DFT results

optB88-vdW//rev-vdW-DF2 gives MoO<sub>2</sub>Cl<sub>2</sub>_ads + BH<sub>2</sub>_ads → MoO<sub>2</sub>Cl_ads + BH<sub>2</sub>Cl_ads over Mo(111) (remark: this method puts whole depositions too far uphill) a reaction energy relative to isolated adsorbed species, without coadsorbate interactions of 0.37 eV. r2SCAN+rVV10//rev-vdW-DF2 gives the step in which adsorbed CH<sub>2</sub>CHCHCHO and adsorbed O react to give adsorbed CH<sub>2</sub>CHCHCO and adsorbed OH on Ru(0001) (remark: not checked against measurements) a reaction energy relative to isolated adsorbed species, without coadsorbate interactions of 0.45 eV. HSE06-D3(BJ)//r2SCAN+rVV10 gives the reaction O-H* + O-SiH3* → (O)2SiH2* + H2 (later ligand exchange; following O-H* + SiH3(NiPr2) → O-SiH3* + HNiPr2; the grafted Si is bonded to one O of the surface) on amorphous SiO<sub>2</sub> surface with an OH density of 4.1 nm⁻² (1.45 nm² surface cell) (remark: not checked against measurements; one patch of a glass that a learned potential made) an energy change of reaction, final state = separated products of -0.57 eV, a reaction energy to the adsorbed products, before desorption of -0.65 eV and an energy cost of desorbing the gaseous product from the surface of 0.08 eV.